Computed values

r2SCAN ΔSCF on r2SCAN+rVV10 geometries run on bare Cu(111) slab, Cl atom (bonded to 3 Cu of the surface) of the adsorbed product of the step TaCl5 → TaCl4* + Cl*, adsorption density 1.14 nm⁻² (remark: its lab check passed, but had no case like this; the product may have lower forms) finished: Cl 2p3/2 core-level binding energy relative to EF (calibrated against one experimental peak) = 198.29 eV
HSE06 ΔSCF on r2SCAN+rVV10 geometries run on clean (10-10) surface of wurtzite ZnO, Cl atom (bonded to 2 Zn of the surface) of the adsorbed product of the step SiCl3* → SiCl2* + Cl* (earlier: Si2Cl6 dissociates at its bond to SiCl3; SiCl3 = trichlorosilyl), adsorption density 0.75 nm⁻² (remark: its lab check passed, but had no case like this; the product may have lower forms) finished: EB(Cl 2p3/2) (adsorbate-free surface E_vac = 0, calibrated to one experimental line) = 203.35 eV
HSE06 ΔSCF on r2SCAN+rVV10 geometries run on clean Ge(100)-p(2×2) with buckled dimers, Cl atom (bonded to Ti; one of 3 alike) of intact adsorbed TiCl4, adsorption density 0.78 nm⁻² (remark: its lab check passed, but had no case like this) finished: EB(Cl 2p3/2) (adsorbate-free surface E_vac = 0, calibrated to one experimental line) = 203.04 eV
r2SCAN ΔSCF on r2SCAN+rVV10 geometries run on bare monoclinic ZrO2(-111), Cl atom (bonded to Al) of intact adsorbed AlCl3, coverage 0.75 per nm² (remark: its lab check passed, but had no case like this; at best metastable, as a reacted form is lower) finished: EB(Cl 2p3/2) (adsorbate-free surface E_vac = 0, calibrated to one experimental line) = 204.01 eV
PBEsol ΔSCF on r2SCAN+rVV10 geometries run on bare α-Al2O3(0001), Cl atom (in Cl2OW; bonded to W) of reacted WOCl4 (split into Cl2OW (on Al and O) and 2 × Cl (on Al)), coverage 0.73 per nm² (remark: its lab check passed, but had no case like this; other products may be lower; less sure, as electrons probably drifted into a level that the hole pulls down) finished: EB(Cl 2p3/2) (adsorbate-free surface E_vac = 0, calibrated to one experimental line) = 204.38 eV
PBEsol ΔSCF on r2SCAN+rVV10 geometries run on clean GaAs(110), Cl atom (bonded to Zr, and to Ga of the surface; one of 2 alike) of intact adsorbed ZrCl4, adsorption density 0.74 nm⁻² (remark: its lab check passed, but had no case like this) finished: EB(Cl 2p3/2) (adsorbate-free surface E_vac = 0, calibrated to one experimental line) = 203.82 eV
HSE06 ΔSCF on r2SCAN+rVV10 geometries run on chlorinated rutile TiO2(110), with 2.6 terminal Cl and 2.6 bridging Cl per nm², surface Cl atom (bonded to Cl and Ti; 0.1 Å above the adsorbate-free surface's top heavy atom) beside reacted F2 (split into 2 × F (on Ti)), adsorption density 0.87 nm⁻² (remark: its lab check passed, but had no case like this; other products may be lower; less sure, as electrons probably drifted into a level that the hole pulls down) finished: EB(Cl 2p3/2) (adsorbate-free surface E_vac = 0, calibrated to one experimental line) = 206.73 eV